{"compound": "SrMg7Al5", "space_group": "Cm", "system": "Mg(Al)^× defect (12-fold site), 26-atom cell, from the pure elements", "method": "optB86b-vdW", "remark": "doubtful: it includes the strain energy of another functional's geometry", "defect formation energy [eV]": 0.04}
{"compound": "Mg2NbIn", "space_group": "P4/mmm", "system": "v(In)^× defect, 32-atom cell", "method": "DFT-r2SCAN", "DOS near EF (about ±0.4 eV) [states/eV per atom]": 0.444}
{"compound": "Mg4IrPtAl2", "space_group": "P-6m2", "system": "Ag(Pt) defect, 1 in 4", "method": "DFT-PBEsol", "remark": "doubtful", "substitution energy [eV]": 2.06}
{"compound": "ZrNbCo4", "space_group": "F-43m", "method": "DFT-PBEsol", "remark": "doubtful", "maximum atom-resolved spin moment [μ_B]": 0.106}
{"compound": "K3Na2I5", "space_group": "Immm", "method": "GAM", "calculated VBM–CBM gap [eV]": 3.53}
{"compound": "Rh5Sn", "space_group": "C2/m", "system": "(010) surface, 3.9 Å film", "method": "DFT-r2SCAN", "nearest-neighbor distance averaged over all atoms [Å]": 2.608, "z_max − z_min of the slab's atomic positions [Å]": 2.610, "minimum interatomic distance [Å]": 2.564}
{"compound": "SrMg2Zn2", "space_group": "I4/mmm", "system": "(100) surface, 6.6 Å film", "method": "DFT-PBEsol", "surface formation energy [J/m²]": 0.81}
{"compound": "Hf2ZrCN2", "space_group": "Immm", "system": "(100) surface, 9.7 Å film", "method": "PET-OMat-S (machine-learned potential)", "surface formation energy [J/m²]": 2.65}
{"compound": "Zr2MoGe2", "space_group": "P4/mbm", "system": "(100) surface, 13.6 Å film", "method": "DFT-PBEsol", "DOS near EF (about ±0.2 eV) [states/eV per atom]": 0.705}
{"compound": "Ba2VO4", "space_group": "I4/mmm", "system": "(001) surface, 19.9 Å film", "method": "PBEsol+U+SOC", "EA [eV]": 0.90}
{"compound": "SrCrMn2F8", "space_group": "Cmmm", "method": "HSEsol", "remark": "not the ground state", "maximum atom-resolved spin moment [μ_B]": 4.447}
{"compound": "AgTlS", "space_group": "Pnma", "system": "(010) surface, 8.7 Å film", "method": "DFT-r2SCAN", "surface formation energy [J/m²]": 0.40}
{"compound": "Ag4CuZn5", "space_group": "P4/mmm", "system": "(110) surface, 8.3 Å film", "method": "DFT-HSE06", "electron work function [eV]": 4.39}
{"compound": "Ca2MnO3", "space_group": "Immm", "method": "DFT-r2SCAN", "bulk modulus B [GPa]": 129}
{"compound": "calcium nitride (Ca3N2)", "space_group": "C2/m", "system": "(100) surface, 12.1 Å film", "method": "DFT-HSE06", "calculated VBM–CBM gap [eV]": 1.16, "measured": "bulk Ca3N2 (α, anti-bixbyite, Ia-3): band gap 1.55 eV"}
{"compound": "ScPd4As2", "space_group": "P4_2/mnm", "system": "(001) surface, 4.0 Å film", "method": "DFT-PBEsol", "DOS near EF (about ±0.2 eV) [states/eV per atom]": 0.878}
{"compound": "Li2MgTiO4", "space_group": "I-4m2", "system": "(100) surface, 4.0 Å film", "method": "DFT-HSE06", "surface formation energy [J/m²]": 0.61}
{"compound": "CoAg3Cu2", "space_group": "C2/m", "method": "PET-OMat-S (machine-learned potential)", "E_form [eV per atom]": 0.21}
{"compound": "Cd5ZnS4Se2", "space_group": "Pmm2", "system": "Hg substituting for Cd (next to 2 S and 2 Se), 1 in 20", "method": "r2SCAN+SOC", "remark": "doubtful: it includes the strain energy of another functional's geometry", "substitution energy [eV]": 1.06}
{"compound": "Ni2Se3", "space_group": "R-3c", "method": "DFT (LDA)", "remark": "doubtful: it includes the strain energy of another functional's geometry", "E_form [eV per atom]": -0.33}
{"compound": "ScNiCu", "space_group": "Cmcm", "system": "(100) surface, 5.9 Å film", "method": "HSEsol", "electron work function [eV]": 3.99}
{"compound": "Mn2IrAl", "space_group": "F-43m", "system": "(110) surface, 4.1 Å film", "method": "DFT-HSE06", "net magnetic moment μ [Bohr magnetons per atom]": 2.31}
{"compound": "AuPd2InSn2", "space_group": "P-3m1", "system": "(10-10) surface, 7.9 Å film", "method": "DFT-PBEsol", "remark": "doubtful", "DOS near EF (about ±0.2 eV) [states/eV per atom]": 0.410}
{"compound": "chalcopyrite zinc silicon arsenide", "space_group": "I-42d", "system": "Pb(Zn) defect, 1 in 10", "method": "AK13", "calculated gap between the highest occupied and lowest unoccupied levels [eV]": 0.845}